With optB86b-vdW, we obtain for a bilayer of GaSe-type In2SeTe (Se-In-In-Te from the bottom) in AbbA CbbC stacking (stacking written from the bottom layer up, anion sites capitalized) (remark: not checked against measurements; sensitive to the choice of valence shells) an energy referenced to the AbbA BaaB stacking configuration of -11.07 meV per unit cell and an interlayer distance between facing atomic planes of 3.035 Å.
Calculations on an antiparallel bilayer of GaSe-type AlSe in AbbA AccA stacking (stacking written from the bottom layer up, anion sites capitalized) with r2SCAN+rVV10 (remark: not checked against measurements) yield an energy referenced to the AbbA BaaB stacking configuration of 59.60 meV per unit cell and an interlayer distance between facing atomic planes of 3.977 Å.
Calculations on a bilayer of GaSe-type Ga2SeTe (Se-Ga-Ga-Te from the bottom) on GaSe-type Ga2SeTe (Te-Ga-Ga-Se from the bottom) midway between AbbA BaaB and AbbA CbbC stacking (stacking written from the bottom layer up, anion sites capitalized) with rev-vdW-DF2 (remark: not checked against measurements; sensitive to the choice of valence shells) yield an energy referenced to the AbbA BaaB stacking configuration of 11.92 meV per unit cell and an interlayer distance between facing atomic planes of 3.275 Å.